formula	space group	method	result
orthorhombic Sr2MnO3	Pmn21, orthorhombic	DFT-r2SCAN	energy of formation -2.59 eV/atom
monoclinic MgAlPO	P2, monoclinic	r²SCAN+rVV10	energy of formation -1.75 eV/atom
tetragonal Mg4Ni2GeO8	I4/mmm, tetragonal	r²SCAN+U	net moment 0.00 μB/atom
MnNb6O4	P4/mmm	DFT-PBEsol	largest atomic moment 2.83 μB; magnetisation 0.00 T; size of the spin polarisation at Fermi level 0.00 %; lead of parallel spins over the best other order -63 meV per magnetic atom
orthorhombic Ti2ReO6	Pbcn, orthorhombic	DFT-r2SCAN	density 6.67 g/cm³; energy above competing phases 71 meV/atom; cohesive energy 6.47 eV/atom
MgMn3Ni4	P4/mmm	DFT-r2SCAN	bulk modulus 135 GPa
hexagonal Mn5Ge3C(10-10) surface	P63/mcm, hexagonal	DFT-r2SCAN	work function 4.64 eV
orthorhombic FeIrGa	Imm2, orthorhombic	r²SCAN+rVV10	density 13.05 g/cm³; energy above competing phases 135 meV/atom; cohesive energy 5.41 eV/atom; states at Fermi level 0.48 per eV per atom
orthorhombic Y2HfSi	Pbcm, orthorhombic	PET-OMat, harmonic, on a structure that the potential relaxed and DFT didn't	lowest optical phonon at Γ (negative if imaginary) by a learned potential 13 cm⁻¹; highest phonon at Γ without the LO shift by a learned potential 268 cm⁻¹; lowest phonon among the waves that double the cell (negative if imaginary) by a learned potential 6 cm⁻¹; most imaginary phonon (negative, or 0 if there is none) by a learned potential 0 cm⁻¹; top of the phonon spectrum by a learned potential 269 cm⁻¹; mean phonon frequency by a learned potential 142 cm⁻¹
hexagonal CaMn3Cu2	P6/mmm, hexagonal	DFT-r2SCAN	density 5.33 g/cm³; energy above competing phases 129 meV/atom; cohesive energy 3.24 eV/atom; states at Fermi level 0.63 per eV per atom
MnIrAl	I4/mmm	DFT-r2SCAN	energy above competing phases 19 meV/atom; states at Fermi level 0.34 per eV per atom
orthorhombic InTi3N3	Pmmn, orthorhombic	DFT-r2SCAN	volume 12.2 Å³/atom
monoclinic Ti2NbAl	Pm, monoclinic	DFT-r2SCAN	net moment 0.00 μB/atom
V2OS3	P21/m	DFT-r2SCAN	volume 17.8 Å³/atom
monoclinic Nb2O3I4	C2/c, monoclinic	r²SCAN+D4	volume 28.2 Å³/atom
cubic Co2NbIn	Fm-3m, cubic	DFT-r2SCAN	calculated band gap 0.00 eV